{"compound": "Sr5Mn3O12F", "space_group": "P63/m", "method": "r²SCAN+U", "highest phonon frequency [cm-1]": 869, "mean phonon frequency [cm-1]": 327, "Debye temperature of the mean phonon frequency [K]": 628, "widest phonon gap [cm-1]": 367, "zero point energy [meV/atom]": 60.9, "isochoric specific heat at 298 K [J/(g K)]": 0.508}